According to PBE, Sn3SiGe4 (Amm2) has an electronic DOS in a window of about ±0.4 eV centered on the Fermi energy of 0.403 states/eV per atom and a mixing energy relative to SnGe and SiGe in the Fmmm structure of 28.47 meV atom⁻¹.

At the PBE level, the (11-20) surface of YAlO3 (R-3c) (8.0 Å film) shows a CBM depth below vacuum of 2.50 eV.

At the MS2 level, a (11-20)-oriented BAlN2 surface (P3m1) (t_film = 5.7 Å) shows an ionisation energy of 5.13 eV.

At the PBEsol level, a (10-10)-oriented Ti surface (P6/mmm) (t_film = 14.5 Å) (remark: doubtful: it includes the strain energy of another functional's geometry) shows a surface formation energy of 2.56 J m-2. Experiment gives Ti (P63/mmc) a mean surface energy of 1.7 J/m².

At the LDA level, the point defect Al_Mo (site 2 of 2) in Mo2WNbSe8 (P3m1) (Al doping level: 25%) shows an electronic DOS in a window of about ±0.4 eV centered on the Fermi energy of 0.286 states/eV per atom.

According to r²SCAN, a (11-20)-oriented Sn3CGe2 surface (P3m1) (t_film = 4.1 Å) has a CBM depth below vacuum of 4.11 eV.

According to PBEsol, Nb2Ca3Sr3O8 (Fmmm) has a mixing energy relative to Ca3NbO4 and Sr3NbO4 in the Pm-3m structure of 28.54 meV atom⁻¹.

According to PBE, a neutral Ba vacancy (site 2 of 2) in 4H-BaRuO3 (P63/mmc) (40-atom cell) (remark: doubtful) has an electronic DOS in a window of about ±0.4 eV centered on the Fermi energy of 0.598 states/eV per atom.

According to PBEsol, Ni2CoFe2 (I4mm) has an electronic DOS in a window of about ±0.2 eV centered on the Fermi energy of 0.932 states/eV per atom, a spin polarization near the Fermi level of -62.29 % and a largest atomic spin magnetic moment of 2.607 μ_B.

According to r²SCAN, a (11-20)-oriented Al3ZnC3 surface (R3m) (t_film = 6.8 Å) (remark: doubtful: it includes the strain energy of another functional's geometry) has a surface formation energy of 1.94 J m-2.

At the PBE level, a (001)-oriented B1 AlN surface (t_film = 8.1 Å) shows a surface formation energy of 1.33 J m-2.

At the r²SCAN level, a (010)-oriented ZrHf3CN surface (Amm2) (t_film = 11.3 Å) shows a work function Φ of 3.48 eV.

At the PBEsol level, the (0001) surface of Li2MnO2 (P-3m1) (10.5 Å film) shows a largest atomic spin magnetic moment of 4.129 μ_B.

According to PBE, the point defect Fe_Ru in B20 RuSi (Fe doping level: 12.5%) has a lattice constant a of 4.705 Å, an average distance from the impurity site to the 13 nearest atoms of 2.662 Å and a change in average atomic volume of -1.948 %.

According to PBEsol, a (010)-oriented ordered Zr0.5Ti0.5Si2 surface (Amm2) (t_film = 9.0 Å) has a work function Φ of 4.44 eV.

According to r²SCAN, the (010) surface of Nb2Cr2CN (P21/m) (6.1 Å film) has an electronic DOS in a window of about ±0.2 eV centered on the Fermi energy of 0.652 states/eV per atom.

According to PBE, a (0001)-oriented ω-Zr surface (t_film = 14.7 Å) has an electronic DOS in a window of about ±0.2 eV centered on the Fermi energy of 1.137 states/eV per atom.

According to PBEsol, a (11-20)-oriented NiCoSi4 surface (R-3m) (t_film = 3.8 Å) has a work function Φ of 4.70 eV.

According to PBE, Pt2Fe12SiGe (I4/mmm) has an enthalpy of formation of -0.13 eV/atom.

According to LAK, a sheet of HfZrS2Se2 (Cm) (2 layers) has a computed band-gap energy of 1.05 eV.

According to rev-vdW-DF2, the point defect Te_Se (site 4 of 4) in a sheet of GeSb2Se4 (1 in every 16 substituted) has a lattice constant a of 4.003 Å, a vertical distance between the top and bottom atoms of 10.77 Å, an average distance from the impurity site to the 3 nearest atoms of 2.977 Å and a relative change in area per atom of 0.759 %.

According to LDA, a (0001)-oriented rhombohedral Bi surface (t_film = 11.5 Å) has a work function Φ of 4.50 eV. In experiments on Bi (R-3m), the work function is 4.22 eV (relatively uncertain value, photoemission).

According to HSE06, a 2D sheet of orthorhombic SnS (Pnma) (2 layers thick) has an ionisation energy of 4.85 eV. In the lab, SnS (Pnma) shows an ionisation energy of 4.71 eV (single crystal, 300 K, XPS).

According to r²SCAN, NiCo2Mo2 (I4/mmm) has an electronic DOS in a window of about ±0.2 eV centered on the Fermi energy of 0.831 states/eV per atom, a spin polarization near the Fermi level of -37.45 % and a largest atomic spin magnetic moment of 1.518 μ_B.